Computed values

We ran SCAN+rVV10 on Cs2Rb2K4PdPt3Te8 (P1, #1) (remark: doubtful: it includes the strain energy of another functional's geometry) and found that its heat of formation is -0.9 eV per atom.

When Ir6Te3S (R3, #146) is calculated with DFT (r2SCAN), the heat of formation is 0.2 eV per atom.

When Sr3PSb (Pmmn, #59) is calculated with DFT (PBEsol), the heat of formation is -1.1 eV per atom.

When Fe3AlSi2 (P4/mmm, #123) is calculated with DFT (PBEsol), the heat of formation is -0.6 eV per atom.

We ran DFT (PBEsol) on Ag6Ga4Al2Se5S7 (P1) and found that its heat of formation is -0.5 eV per atom.

We ran hybrid DFT (HSE06) on CaNi2Ga (P63/mmc, #194) (remark: doubtful: it includes the strain energy of another functional's geometry) and found that its heat of formation is -0.4 eV per atom.

We ran TM on Hf4Te7S (P3m1, #156) (remark: doubtful: it includes the strain energy of another functional's geometry) and found that its heat of formation is -0.9 eV per atom.

We ran r²SCAN+D3(BJ) on CaAg2GeS4 (I222, #23) and found that its heat of formation is -0.9 eV per atom.

We ran DFT (r2SCAN) on AlB2 (P6/mmm) and found that its heat of formation is 0.0 eV per atom. In the lab, it shows a formation enthalpy of -16 kcal/mol (298 K).

We ran r²SCAN-L on Nb2MoWS6Se2 (P1) (remark: doubtful: it includes the strain energy of another functional's geometry) and found that its heat of formation is -1.0 eV per atom.

We ran hybrid DFT (HSE06) on Sr6S5Se (C2/m) and found that its heat of formation is -2.3 eV per atom.

We ran DFT (PBEsol) on TaNbWRu (F-43m, #216) and found that its heat of formation is -0.2 eV per atom.

We ran DFT (r2SCAN) on GdBiSO2 (Cm, #8) (remark: doubtful: it includes the strain energy of another functional's geometry) and found that its heat of formation is -2.0 eV per atom.

When RbCdBiCl6 (P312, #149) is calculated with DFT (LDA), the heat of formation is -1.4 eV per atom.

When MgHgTe2 (P3m1, #156) is calculated with PET-MAD-S 1.6 (machine-learned potential), the heat of formation is -0.6 eV per atom.

We ran hybrid DFT (HSE06) on BaAu2GaGe (P4/nmm, #129) (remark: doubtful: it includes the strain energy of another functional's geometry) and found that its heat of formation is -0.5 eV per atom.